Computed values

According to HSE06-D3(BJ)//r2SCAN+rVV10, the etch step (*Ge)3GeBr + HCl(g) → (*Ge)2GeBrCl + *GeH (HCl breaking the Ge-Ge back bond) on Ge(111) with one Br on each top Ge atom (1.25 nm² cell) (remark: not checked against measurements) has a binding energy of the reactant on the surface before reaction (negative if bound) of -0.20 eV and an energy of the product relative to the separated reactants of 1.77 eV.
At the RPBE//r2SCAN+rVV10 level, the etch step (*N)2(*NH)Si(OCH3) + HF(g) → (*N)2SiF(OCH3)···*NH2 (HF adding across the Si-N back bond (to *NH)) on (0001) face of beta-Si3N4 carrying 6.0 NH2 and 6.0 NH groups per square nanometer (1.50 nm² cell) (remark: not checked against measurements) shows an initial-state adsorption energy E_ad (negative for binding) of -0.54 eV.
According to rev-vdW-DF2//r2SCAN+rVV10, the ligand transfer F* + AlH(CH3)2 → H* + AlF(CH3)2, which hands H to a top Si atom (originally bonded to 3 O and 1 F) on amorphous SiO2 (4.1 F nm⁻²) (1.45 nm² cell) (remark: not checked against measurements; one patch of a glass that a learned potential made; the surface is metastable, as it has a lower form) has a binding energy of the reactant on the surface before reaction (negative if bound) of -0.57 eV, a ΔE (separated reactants → separated products) of -0.57 eV, a ΔE from separated reactants to adsorbed products, prior to desorption of -0.73 eV and an E_des(product) of 0.16 eV.
At the rev-vdW-DF2//r2SCAN+rVV10 level, the ligand transfer F* + B(CH3)3 → CH3* + BF(CH3)2, which hands CH3 to a top Al atom (originally bonded to 3 O and 3 F) on fluorinated α-Al2O3(0001) with 15.3 F/nm² (1.37 nm² cell) (remark: not checked against measurements) shows a binding energy of the reactant on the surface before reaction (negative if bound) of -0.27 eV and a ΔE_rxn (separated reactants → separated products, lowest-energy surface configuration found) of 1.29 eV.
According to r2SCAN+rVV10, the etch step (*Si)2(*SiCl)GeCl + HCl(g) → (*Si)(*SiCl)GeCl2 + *SiH (HCl breaking the Ge-Si back bond) on Si0.5Ge0.5(100)-(2×1):Cl (one Cl per dimer atom) (at the Ge that starts bonded to Cl at 2.16, Si at 2.40, Si at 2.41 and Si at 2.46 Å, whose 2.41 Å bond breaks, 1.22 nm² cell) (remark: not checked against measurements; one random arrangement of the alloy) has an initial-state adsorption energy E_ad (negative for binding) of -0.17 eV and an energy change on forming the product from the separated reactants of 0.27 eV.
At the r2SCAN+rVV10 level, the etch step (*Si)(*SiH)2SiI + HI(g) → (*SiH)2SiI2 + *SiH (HI breaking the Si-Si back bond) on H-terminated Si(110) (one H per surface Si atom) (1.25 nm² cell) (remark: not checked against measurements) shows an initial-state adsorption energy E_ad (negative for binding) of -0.20 eV and an energy change on forming the product from the separated reactants of -0.30 eV.
At the rev-vdW-DF2//r2SCAN+rVV10 level, the reaction H2O(g) + H* → OH* + H2(g) (exchange with a surface group; the molecule's H atom bonds to the surface group's H atom, and the rest of the molecule stays on the surface) at a surface In atom on otherwise uncovered (10-10) surface of InN (1.61 nm² cell) (remark: not checked against measurements) shows a pre-reaction adsorption energy, negative when bound of -0.75 eV, an energy of the separated products relative to the separated reactants of -0.34 eV, an energy of the adsorbed products relative to the separated reactants, before desorption of -0.40 eV and an energy required to desorb the gaseous product of 0.07 eV.
According to HSE06-D3(BJ)//r2SCAN+rVV10, the etch step (*O)Si(OH)3 + H2O(g) → *OH + Si(OH)4(g) (H2O breaking the last Si-O back bond; once the site has reacted with 2 H2O) on a-Si2N2O (1.7 NH2 nm⁻², 3.4 OH nm⁻², 3.4 NH nm⁻²) (at the Si that starts bonded to O at 1.62, O at 1.62, O at 1.63 and O at 1.63 Å, whose 1.62 Å bond breaks, 1.18 nm² cell) (remark: not checked against measurements; one patch of a glass that a learned potential made; one site of one small amorphous model; the surface is metastable, as it has a lower form) has an initial-state adsorption energy E_ad (negative for binding) of -0.54 eV.
At the rev-vdW-DF2//r2SCAN+rVV10 level, the reaction CoCp2 → Co(C5H5)* + C5H5* (dissociative adsorption) on bare Al(111) (1.10 nm² cell) (remark: not checked against measurements) shows a pre-reaction adsorption energy, negative when bound of -0.82 eV, an E(product) − E(separated reactants) of -1.76 eV and an energy of the product at the best site found, relative to the separated reactants of -2.40 eV.
According to RPBE//r2SCAN+rVV10, the reaction SiH2(g) → SiH2* (addition to dangling bonds; the Si atom bridges the two sites) at two neighbouring top atoms (bare C and bare C) on otherwise H-terminated diamond (111) surface (0.88 nm² cell) (remark: not checked against measurements; a structure isn't fully relaxed; its electronic state is in doubt; one of the step's bonds has already formed) has a pre-reaction adsorption energy, negative when bound of -2.05 eV.
According to HSE06-D3(BJ)//r2SCAN+rVV10, the reaction SiH4(g) → SiH3* + H* (dissociative adsorption) at two atoms of one trimer (bare As and bare As) on bare GaAs(111)B surface in its (2×2) phase (1.66 nm² cell) (remark: not checked against measurements) has a pre-reaction adsorption energy, negative when bound of -0.39 eV.
According to HSE06-D3(BJ)//r2SCAN+rVV10, the reaction O-H* + SiH2Cl2 → O-SiH2Cl* + HCl (first ligand exchange) on hydroxylated wurtzite ZnO (10-10) with terminal OH, bridging OH and H2O densities of 3.0, 3.0 and 3.0 nm⁻² respectively (1.34 nm² cell) (remark: not checked against measurements) has a pre-reaction adsorption energy, negative when bound of -1.12 eV, an energy of the separated products relative to the separated reactants of -0.44 eV, an E_rxn at the most stable site found (separated products vs. separated reactants) of -0.50 eV, an energy of the adsorbed products relative to the separated reactants, before desorption of -0.73 eV and an energy required to desorb the gaseous product of 0.28 eV.